Cu2GeTe3 (Imm2) by r2SCAN → mass density 6.01 g/cc, formation energy ΔE_cp relative to the most competing phases 10 meV atom⁻¹, cohesion energy 3.20 eV per atom, total density of states (TDOS) at E_F 0.16 per eV per atom [observed: Cu2GeTe3 (ZnS type): density 6.11 g/cm³ (X-ray)]
Mg6Sb2SiTe (P1) by PBE → mass density 3.18 g/cc, formation energy ΔE_cp relative to the most competing phases 42 meV atom⁻¹, cohesion energy 2.51 eV per atom
BLiO4Zn2 (Pmn21) by r2SCAN → mass density 4.65 g/cc, formation energy ΔE_cp relative to the most competing phases 13 meV atom⁻¹, cohesion energy 4.85 eV per atom
KNdS2 (potassium neodymium sulfide) (R-3m) by HSEsol → mass density 3.80 g/cc, formation energy ΔE_cp relative to the most competing phases -153 meV atom⁻¹
Li3PS4 (P63mc) by r2SCAN → mass density 1.89 g/cc, cohesion energy 3.55 eV per atom
Ni2SbTe2 (P63/mmc) by r2SCAN → mass density 7.56 g/cc, formation energy ΔE_cp relative to the most competing phases -36 meV atom⁻¹, cohesion energy 3.55 eV per atom, total density of states (TDOS) at E_F 0.44 per eV per atom
Cs3V2Br9 (cesium vanadium bromide) (P63/mmc) by r2SCAN+U+rVV10 → mass density 4.44 g/cc, formation energy ΔE_cp relative to the most competing phases -45 meV atom⁻¹
BBe2F2LiO3 (C2) by r2SCAN+rVV10 → mass density 2.43 g/cc, formation energy ΔE_cp relative to the most competing phases 53 meV atom⁻¹, cohesion energy 5.90 eV per atom
LiCoO2 (lithium cobalt oxide) (C2) by r2SCAN → mass density 5.10 g/cc, formation energy ΔE_cp relative to the most competing phases 89 meV atom⁻¹, cohesion energy 4.66 eV per atom [observed: LiCoO2 (layered rhombohedral, R-3m): density 5.05 g/cm³]
intermetallic Fe3Zn (P4/mmm) by r2SCAN → mass density 7.99 g/cc, cohesion energy 3.85 eV per atom, total density of states (TDOS) at E_F 0.682 per eV per atom
BiClSe4Th3 (Amm2) by HSEsol → mass density 9.17 g/cc
K2HfSe3 (potassium hafnium selenide) (Cmc21) by PBE → mass density 4.09 g/cc, formation energy ΔE_cp relative to the most competing phases -125 meV atom⁻¹, cohesion energy 4.02 eV per atom